DFT results

PdCd3 (Pm-3m, No. 221), platinum substituting for palladium, 1 in 8 | PBEsol | density of states within about 0.4 eV of the Fermi level: 0.325 states/eV per atom
RuAl2B6 (R-3m), neutral B-on-Al antisite, 36-atom cell | PBE | density of states within about 0.4 eV of the Fermi level: 0.217 states/eV per atom
PtAu (P-6m2, No. 187), mercury substituting for gold, 1 in 18 | r²SCAN | density of states within about 0.4 eV of the Fermi level: 0.490 states/eV per atom
Au5As (R32, No. 155) | PBE | density of states within about 0.4 eV of the Fermi level: 0.349 states/eV per atom
ScRuP (P-62m, No. 189) | r²SCAN | density of states within about 0.4 eV of the Fermi level: 0.310 states/eV per atom
fluorite-type Al2Cu, neutral copper monovacancy, 24-atom cell | r²SCAN | density of states within about 0.4 eV of the Fermi level: 0.279 states/eV per atom
ordered W0.5Mo0.5Te2 (P2_1/m, No. 11) | r2SCAN+D3(BJ) | density of states within about 0.4 eV of the Fermi level: 0.287 states/eV per atom
HfZrTi2Si8 (Amm2, No. 38), neutral silicon monovacancy (site 4 of 6), 36-atom cell | r²SCAN | density of states within about 0.4 eV of the Fermi level: 0.268 states/eV per atom
LiCoAs (P4/nmm, No. 129), neutral arsenic monovacancy, 24-atom cell | PBEsol (remark: doubtful) | density of states within about 0.4 eV of the Fermi level: 0.587 states/eV per atom
Ta2VN3 (P3, No. 143) | PBE | density of states within about 0.4 eV of the Fermi level: 0.192 states/eV per atom
TaMoS4 (P-6m2, No. 187), under +1% of biaxial strain in the (0001) plane | PBE | density of states within about 0.4 eV of the Fermi level: 0.333 states/eV per atom
TaMoS2Se2 (P-6m2, No. 187), chlorine substituting for sulfur, 1 in 8 | r2SCAN+D3(BJ) | density of states within about 0.4 eV of the Fermi level: 0.280 states/eV per atom
Li7Pb2 (Cmmm, No. 65), neutral lithium on the lead site (next to 13 Li and 1 Pb), 36-atom cell | WC | density of states within about 0.4 eV of the Fermi level: 0.229 states/eV per atom
Pt3NiGeSi3 (Pm) | r²SCAN | density of states within about 0.4 eV of the Fermi level: 0.277 states/eV per atom
TaVC (P-3m1, No. 164), zirconium substituting for vanadium, 1 in 8 | LAK | density of states within about 0.4 eV of the Fermi level: 0.391 states/eV per atom
Pt4S2SbSe5 (P3m1, No. 156), far pair | vdW-DF | density of states within about 0.4 eV of the Fermi level: 0.263 states/eV per atom
TiSi2TaC4 (P3m1, No. 156), neutral tantalum monovacancy, 32-atom cell | PBE | density of states within about 0.4 eV of the Fermi level: 0.177 states/eV per atom
lanthanum nickel dicarbide (Amm2, No. 38), boron substituting for carbon, 1 in 16 | PBE | density of states within about 0.4 eV of the Fermi level: 0.425 states/eV per atom
fluorite-type PtGa2 (Fm-3m, No. 225), cobalt substituting for platinum, 1 in 8 | r2SCAN+rVV10 (remark: doubtful) | density of states within about 0.4 eV of the Fermi level: 0.431 states/eV per atom
rock-salt TiN (Fm-3m), C substituting for N, 1 in 16 | PBE | density of states within about 0.4 eV of the Fermi level: 0.395 states/eV per atom
Ti3TaAl8 (Imm2), neutral Ti vacancy (site 3 of 3), 24-atom cell | rev-vdW-DF2 | density of states within about 0.4 eV of the Fermi level: 0.438 states/eV per atom
SnCSi6 (R3m, No. 160), bismuth substituting for tin, 1 in 4 | PBEsol | density of states within about 0.4 eV of the Fermi level: 0.183 states/eV per atom
HfRhGe (P-62m, No. 189) | r²SCAN | density of states within about 0.4 eV of the Fermi level: 0.541 states/eV per atom
MgZrInC (P-6m2), neutral Mg-on-In antisite (next to 6 In and 6 Zr), 32-atom cell | r²SCAN | density of states within about 0.4 eV of the Fermi level: 0.318 states/eV per atom